{"compound": "the gas-phase reaction MoCl5 + Si(NH2)(OSiH3)3 → Mo(NHSi(OSiH3)3)Cl4 + HCl", "system": "second reactant: a molecular model of an amino group on oxide; surface modeled: silicon oxynitride", "method": "ωB97M-V//ωB97X-D3(BJ)", "ratio of the Eckart tunneling-corrected to the uncorrected rate constant for the highest TS at 100 °C": 1.2, "ratio of the Eckart tunneling-corrected to the uncorrected rate constant for the highest TS at 200 °C": 1.2, "ratio of the Eckart tunneling-corrected to the uncorrected rate constant for the highest TS at 300 °C": 1.1, "ratio of the Eckart tunneling-corrected to the uncorrected rate constant for the highest TS at 400 °C": 1.1}
{"compound": "gas-phase abstraction Co(tmeda)Cl2 + CH3 → Co(tmeda)Cl + CH3Cl", "system": "tmeda: tetramethylethylenediamine", "method": "ωB97M-V//ωB97X-D3(BJ)", "ratio of the Eckart tunneling-corrected to the uncorrected rate constant for the highest TS at 100 °C": 1.3, "ratio of the Eckart tunneling-corrected to the uncorrected rate constant for the highest TS at 200 °C": 1.2, "ratio of the Eckart tunneling-corrected to the uncorrected rate constant for the highest TS at 300 °C": 1.1, "ratio of the Eckart tunneling-corrected to the uncorrected rate constant for the highest TS at 400 °C": 1.1}